HSE06 on r2SCAN geometries predicts that a Zn atom (neighbours O at 1.88, 1.95, 1.99 and 2.14 Å; nearest metal Zn at 2.82 Å; 2.38 Å from the defect) at an O vacancy (charge +1; the missing O was bonded to 2 Ga and 2 Zn; nearest metals Ga at 1.9 Å, Zn at 2.4 Å, Zn at 2.4 Å, Ga at 2.7 Å and Ga at 3.5 Å) in amorphous mixed oxide of indium, gallium and zinc in the atomic proportions 1:3:6 (remark: a learned potential made the glass; this form is never the stable one in HSE06) has a net s spin on the atom (in its PAW sphere) of 0.001 electrons, a net p spin on the atom (in its PAW sphere) of 0.002 electrons and a net d spin on the atom (in its PAW sphere) of 0.006 electrons. LAK on r2SCAN geometries predicts that an In atom (bonded to 5 O; 1.80 Å from the defect) at an O vacancy (charge +2; the missing O was bonded to 1 In and 2 Ga; nearest metals In at 1.8 Å, Ga at 1.9 Å, Ga at 2.2 Å, Ga at 3.5 Å and Zn at 3.7 Å) in amorphous mixed oxide of indium, gallium and zinc in the atomic proportions 1:2:1 (remark: such values missed their lab check, which had only other elements; a learned potential made the glass; includes a lasting rearrangement of the glass) has a quadrupole coupling C_Q of ¹¹⁵In of 157 MHz. rev-vdW-DF2 gives loss of one F atom from adsorbed Al(CH$_3$)$_3$F to the surface, forming Al(CH$_3$)$_3$* and F*, on Al-terminated Al$_3$Ti(110) (remark: this method puts whole depositions too far uphill) a reaction energy (each species adsorbed separately) of 0.08 eV. optB88-vdW//rev-vdW-DF2 predicts that the surface reaction CH$_3$CH$_2$OH(ads) + F(ads) → CH$_3$CH$_2$O(ads) + HF(ads) on Ru(0001) (remark: the same calculation in rev-vdW-DF2 missed its lab check; a lower minimum lies just before the saddle) has an activation barrier from the separately adsorbed reactants of 0.16 eV.